First-principles data

Calculations on C on O's site next to Ga on In's site in bixbyite In2O3 [Ia-3] (charge +3, spin 1/2, on the In site with 6 O at a mean 2.19 Å, about C1 symmetry, nucleus: In with 5 O at 2.08 to 2.29 Å, 6.24 Å from the atom with the most spin) with PBEsol on HSE06 geometries (remark: probably depends on the cell's size; the isotropic part lacks core polarization) yield a ¹¹⁵In isotropic hyperfine constant of 269 MHz and an axial component of the ¹¹⁵In hyperfine tensor, (A∥ − a$_{iso}$)/2 of 1.27 MHz.